First-principles data

bare W(110) surface, one impact of a neutral 15 eV Ar atom, incident perpendicular to a 0 K slab, targeted 0.1 Å from the uppermost W atom, undeflected path passing 0.10 Å from a top W atom and 1.48 Å from one 2.1 Å below the top, depths positive below and negative above the uppermost host atom by r2SCAN molecular dynamics (remark: one trajectory, not a mean) => lattice kinetic energy of the slab at time 51 fs 5.93 eV, lattice kinetic energy of the slab at time 61.7 fs 4.13 eV, lattice kinetic energy of the slab at time 72.2 fs 2.75 eV, lattice kinetic energy of the slab at time 115.2 fs 2.09 eV, lattice kinetic energy of the slab at time 157.2 fs 2.68 eV
CuCl···SiF2 reactant complex on the gas-phase insertion pathway to Cu(SiClF2), total electron spin 0 by ωB97M-V//ωB97X-D3(BJ) (remark: not checked against measurements) => relative enthalpy at 298 K (vs. separated reactants) -133.9 kJ/mol
wurtzite AlN with 4.17% Li and 4.17% P on the cation sublattice, zero pressure, one Al44Li2P2N48 SQS by LDA => piezoelectrically stiffened longitudinal sound velocity along the c axis 10.73 km/s
gaseous Ir(EtCp)(CO), name: carbonyl(ethylcyclopentadienyl)iridium by binary-encounter-Bethe (BEB) theory on Hartree-Fock orbitals with an ωB97M-V threshold (remark: not checked against measurements; Hartree-Fock's electronic state may differ from DFT's; a ground state's spin is unsure) => maximum of the total ionization cross section σ_ion(E) for electron collisions 23.8 Å², incident electron energy at maximum ionization cross section 78 eV
clean C54-TiSi2(001), reaction HfCl4 → HfCl3* + Cl* at a full inhibitor layer of acetylacetone (enol) (bound by Hacac → C5H7O2* + H*; 2.6 per nm²), less one molecule per cell,, 1.57 nm² of surface per supercell by optB88-vdW//r2SCAN+rVV10 (remark: not checked against measurements; from a constrained structure, not a true saddle; the slab has a lower form) => TS energy relative to separated reactants -2.61 eV, transition-state energy relative to the adsorbed state 0.32 eV, ΔE‡ shift of the TS level by the inhibitor (inhibited − uninhibited, best site on each) 0.61 eV
reduced-density amorphous InGaZnO4 (ρ = 5.24 g cm⁻³), O atom (of a hydroxyl; neighbours Zn at 2.20 Å (which has 4 O), In at 2.21 Å (5 O), In at 2.26 Å (5 O); H at 0.975 Å; 0.97 Å from the defect) at interstitial H (charge +1; as a hydroxyl; nearest metals Zn at 2.6 Å, In at 2.6 Å, In at 2.7 Å, Zn at 2.9 Å and Zn at 3.1 Å), broadening of 1 eV, energy axis shifted so the ZnO peak matches experiment by LAK with a full core hole on r2SCAN geometries (remark: such values missed their lab check; a learned potential made the glass) => O K-edge absorption threshold (taken at a cross-section of 0.25 Mb) 533.49 eV, centroid energy of the O K-edge absorption spectrum between 528 and 548 eV 538.86 eV, energy of the sole O K-edge XANES peak 535.5 eV
a-SiO2 with a surface OH coverage of 4.1 per nm², reaction [C6H4N3]* + HfCl4 → Cl* + [C6H4N3]HfCl3 at a full inhibitor layer of benzotriazole (bound by benzotriazole + OH* → C6H4N3* + H2O; 2.1 per nm²), less one molecule per cell,, 1.45 nm² supercell, gas pressure 10 Pa by transition-state theory on rev-vdW-DF2//r2SCAN+rVV10 (remark: not checked against measurements; an unconfirmed saddle; one patch of a glass that a learned potential made; the reference layer relaxed to a lower form; the slab has a lower form; with estimated vibrations) => log10 of the rate constant from the adsorbed state in s⁻¹ at 250 °C -3.3
*Rh(C2H5)(PF3)2 → *Rh(C2H4)(PF3)2 + *H over Rh(111) by rev-vdW-DF2 (remark: this method missed its lab check) => activation energy from the adsorbed reactant 0.59 eV
gas-phase reaction Si(GeH3)Cl3 → SiCl3 + GeH3 by r2SCAN-D4//PBE0-D3(BJ) => reaction enthalpy for bond cleavage at 298 K 285.8 kJ/mol
H-covered 4H-SiC(000-1) with bilayer steps, reaction Cl(g) + H* → HCl(g) (abstraction by a radical) at a surface Si atom at a step's edge, 2.62 nm² cell by ωB97M-V//r2SCAN+rVV10 (remark: not checked against measurements; a carrier lies partly on the slab's underside; the surface has already gained unpaired spins) => adsorption energy of the reactant before it reacts (negative values mean binding) -0.86 eV
a-In-Ga-O (cation ratio In:Ga = 2:1), O atom (bonded to 3 In; 3.41 Å from the defect) at an O vacancy (charge +2; the missing O was bonded to 3 In and 1 Ga; nearest metals Ga at 2.1 Å, In at 2.2 Å, In at 2.6 Å, In at 2.6 Å and Ga at 3.3 Å) by LAK on r2SCAN geometries (remark: such values missed their lab check; a learned potential made the glass) => C_Q(¹⁷O) 5.10 MHz
LaF3(0001), reaction La* + N2H4(g) → La(N2H4)* at a top La atom (originally bonded to 9 F), 1.33 nm² cell by RPBE//r2SCAN+rVV10 (remark: not checked against measurements) => energy change on ligand uptake -0.46 eV